DFT results

GaAl6As6Sb (R3m), neutral H interstitial, 42-atom cell by r2SCAN meta-GGA => largest shift of a host atom 0.414 Å
tetragonal Co1 Y2 Zn1 (P4/mmm, no. 123) by HSEsol => calculated band gap 0.0 eV
monoclinic K1 N4 Rb1 (C2/m, no. 12), (010) slab, 8.9 Å thick by HSE06 hybrid DFT => work function 1.1 eV
tetragonal Al1 Cu2 Pt1 (I-4m2, no. 119), neutral Cu antisite on the Pt site (Cu_{Pt}), pure-element reservoirs, 32-atom supercell by r2SCAN+SOC => formation energy 1.3 eV
orthorhombic O2 Sr1 (Cmcm, no. 63), (100) slab, 7.7 Å thick by HSE12 => ionization potential 5.4 eV
monoclinic F1 Hf1 S2 Tl1 (P21/m, no. 11), (010) slab, 5.5 Å thick by HSE12 => electron affinity 3.8 eV
tetragonal As2 Hf1 Ti2 Zr1 (I4mm, no. 107), (100) slab, 7.5 Å thick by HSE06 hybrid DFT (remark: doubtful: it includes the strain energy of another functional's geometry) => surface energy 2.1 J/m²
Al1 In1 O3, (100) slab, slab thickness of about 10 Å, indexed in the ordered cell, O atoms nearest the surface replaced with Se by r2SCAN meta-GGA => calculated band gap 1.5 eV
rhombohedral Al2 Bi2 O7 Sr1 (R32, no. 155), Pb atom occupying a Bi lattice site (Pb_{Bi}), on 1 of 8 sublattice sites by r2SCAN meta-GGA => substitution energy 1.6 eV
CsRbCd2Sb2 (P4mm) by vdW-DF-cx => density of states within about 0.4 eV of the Fermi level 0.131 states/eV per atom
cubic Ga1 Hf6 In1 N1 (F-43m, no. 216) by HSE06 hybrid DFT => density of states within about 0.4 eV of the Fermi level 0.591 states/eV per atom
cubic In7 Pd3 (Im-3m, no. 229) by vdW-DF2 => density of states within about 0.4 eV of the Fermi level 0.339 states/eV per atom